## orthorhombic PbHfO3 in #55, neutral lead vacancy defect (8-fold site), 40-atom cell
DFT (r2SCAN) results
remark: doubtful: the moment doesn't fit the electron count, so bands are partly filled on this k-mesh
M_tot per cell: 0.902 μB
maximum local spin moment: 0.092 μB

## ordered Mg0.5Cd0.25Zn0.25O in #156, chlorine substituting for oxygen (next to 1 Mg and 3 Zn), 25% Cl
PBE0 results
remark: doubtful
M_tot per cell: 0.120 μB
maximum local spin moment: 0.029 μB